Pt1 S8 Zr3 (R-3m), -3% biaxial strain in the (11-20) plane | HSE06@PBE | calculated electronic band gap: 0.98 eV
disodium phosphate (P2_1), +0.5% uniaxial strain along [010] | r²SCAN+rVV10 | calculated electronic band gap: 5.63 eV
trirutile-type lithium hexafluorotitanate | PBEsol0 | calculated electronic band gap: 7.44 eV
Ni4 Pd3 Pt4 Si5 (Pm), +0.75% shear strain between [010] and [001] | DFT (PBE) | calculated electronic band gap: 0.00 eV
O2 S1 Zn3 (Cmc2_1), +0.5% biaxial strain in the (001) plane | HSE06@PBE | calculated electronic band gap: 2.65 eV
Nd2 O5 Se1 Ti2 (P4/mmm) | DFT (PBEsol) | calculated electronic band gap: 0.00 eV
HfPtPd2Ge2 (P2/m), +1.2% shear strain between [100] and [010] | DFT (PBE) | calculated electronic band gap: 0.00 eV
Al4 As1 P2 Sb1 (Pmm2) | PBE+D3(BJ) | calculated electronic band gap: 0.54 eV
Hf2 O1 S3 (P2_1), -0.8% biaxial strain in the (100) plane | DFT (PBE) | calculated electronic band gap: 1.28 eV
HfZrS4 (C2/m) | HSE06@PBE | calculated electronic band gap: 1.66 eV
Si2 Ti1 V1 (Immm), +3% uniaxial strain along [001] | PW91 | calculated electronic band gap: 0.00 eV
Au3 Rb1 Se2 (P-3m1), +1.5% uniaxial strain along [0001], other dimensions held | GW (G₀W₀@PBE) | calculated electronic band gap: 2.39 eV
Ga3AlSb4 (Pmm2), +1.5% uniaxial strain along [010], other dimensions held | DFT (PBEsol) | calculated electronic band gap: 0.18 eV
As1 Nb1 O10 Ta2 (Pm) | rev-vdW-DF2 | calculated electronic band gap: 0.15 eV
S1 Sn1 Te1 (P2_1/m), +3% biaxial strain in the (010) plane | r²SCAN+D3(BJ)-ATM | calculated electronic band gap: 0.00 eV
Ba1 Bi2 Cr2 O1 (P4/mmm) | HSEsol | calculated electronic band gap: 0.00 eV